DFT results

At the HSE06 level, Hg substituting for Zn in CaAu2AgZn2 (P-3m1) (1 in 12) shows a substitutional energy of 0.26 eV.
According to PET-OMAD-S (machine-learned potential), Ge substituting for Si (next to 6 Sc and 3 Zr) in ScZrSi (P31m) (1 in 18) has a substitutional energy of -0.07 eV.